Computed values

compound; case; functional; remark; result
V_O defect in the interface region of a-HfO2 on a-In3GaZn2O8; 0.1 Å deep in the a-HfO2 layer measured from interface 1, bonded to 2 Hf and 1 Zn; HSE06 hybrid DFT; "one site in one model; one charge is only metastable; not converged with the cell's size; a lower structure may be missing; this method missed its lab check"; "transition level above valence band of amorphous In3GaZn2O8 (+2/0) 3.38 eV; transition level below conduction band of amorphous In3GaZn2O8 (+2/0) -1.12 eV; transition level above valence band of amorphous HfO2 (+2/0) 3.80 eV; transition level below conduction band of amorphous HfO2 (+2/0) 1.76 eV"
an O vacancy near the interface of amorphous Al2O3 on amorphous In3GaZn2O8; 1.3 Å into the amorphous Al2O3 from interface 1; TASK; "one site in one model; a metastable level in HSE06; the same calculation in HSE06 missed its lab check"; transition level above valence band of amorphous In3GaZn2O8 (+1/0) 1.91 eV